DFT results

the Ge2IrNi(100) surface (space group Pmn21, No. 31) (film 3.6 angstroms in thickness) was studied in DFT-PBE, where its average nearest-neighbor distance equals 2.415 Å, its film thickness (nucleus to nucleus) equals 2.581 Å and its closest atom–atom distance equals 2.415 Å.
the Li2N4NbTa(010) surface (space group C2/m, No. 12) (film 6.1 angstroms in thickness) was studied in DFT (LDA), where its average nearest-neighbor distance equals 1.948 Å, its film thickness (nucleus to nucleus) equals 4.565 Å and its closest atom–atom distance equals 1.904 Å.